PBEsol ΔSCF on r2SCAN+rVV10 geometries gives a C atom (bonded to O and Ru, and to 2 Mo of the surface) of intact adsorbed RuCpEt(CO)2 on Mo(110)-(2×1) with 0.5 ML of O in threefold hollow sites (adsorbed at a surface density of 0.89 × 10¹⁴ per cm²) (remark: its lab check passed, but had no case like this) a core-level C 1s binding energy (from the Fermi level, calibrated to one measured line) of 285.59 eV. HSE06-D3(BJ)//r2SCAN+rVV10 predicts that the etch step (*O)(*Si)(*SiH)SiH + H2O2(g) → (*Si)(*SiH)SiH(OH) + *OOH (H2O2 breaking the Si-O back bond; O inserted in one of its back bonds) on Si(100)-(2×1), with one H on each dimer atom (1.18 nm² cell) (remark: its k-points omit Γ, so the gap may be too wide) has a calculated gap of the thin slab with its surface states (before the step) of 2.29 eV, a highest occupied level of the slab (before the step, relative to vacuum) of -5.59 eV, a lowest unoccupied level of the slab (before the step, relative to vacuum) of -3.31 eV, a calculated gap of the thin slab with its surface states (after the step, with any gaseous product gone) of 2.30 eV, a highest occupied level of the slab (after the step, with any gaseous product gone, relative to vacuum) of -5.22 eV and a lowest unoccupied level of the slab (after the step, with any gaseous product gone, relative to vacuum) of -2.92 eV.